Simulation summary

When the (F(i)–Mn(Ga)) defect complex in hexagonal GaN (charge -1, spin 2, about Cs symmetry, nucleus: Ga with 4 N at 1.96 to 2.01 Å and 1 F at 2.04 Å, 3.15 Å from the atom with the most spin, mean of 2 alike) is calculated with DD-PBE0 on HSE06 geometries, the quadrupole coupling eQVzz/h of ⁶⁹Ga is 6.70 MHz and the net spin on the atom (in its Voronoi cell) is 0.004 electrons.
When the (Zn(Ga)–Mg(Ga)) defect complex in β-Ga2O3 in C2/m, monoclinic (charge -1, spin 1/2, on the Ga site with 4 O at a mean 1.84 Å and the Ga site with 6 O at a mean 2.00 Å, about C1 symmetry, nucleus: Ga with 4 O at 1.81 to 1.88 Å, 1.88 Å from the atom with the most spin) is calculated with DD-PBE0 on HSE06 geometries, the quadrupole coupling eQVzz/h of ⁶⁹Ga is 25.6 MHz and the net spin on the atom (in its Voronoi cell) is -0.006 electrons.
When the (Ga(Si)–Cl(C)) defect complex in 4H-SiC (4H polytype, charge +1, spin 1/2, on the hexagonal site of C and the hexagonal site of Si, about Cs symmetry, nucleus: Ga with 3 C at 1.93 Å and 1 Cl at 2.36 Å, part of the defect, 3.9 Å from the atom with the most spin) is calculated with r2SCAN on HSE06 geometries, the quadrupole coupling eQVzz/h of ⁶⁹Ga is 105 MHz and the net spin on the atom (in its Voronoi cell) is 0.000 electrons.
When the (V(O)–Ga(Hf)) defect complex in ZrHfO4 in Pc, monoclinic (polar orthorhombic phase, Hf and Zr in alternate (001) planes, charge +2, spin 1/2, on the O site with 2 Hf and 1 Zr at a mean 2.11 Å, about C1 symmetry, nucleus: Ga with 5 O at 1.88 to 2.12 Å, part of the defect, 2.01 Å from the atom with the most spin) is calculated with HSE06 hybrid DFT (remark: the sign means little, as η is near 1), the quadrupole coupling eQVzz/h of ⁶⁹Ga is 18.9 MHz and the field-gradient asymmetry η is 1.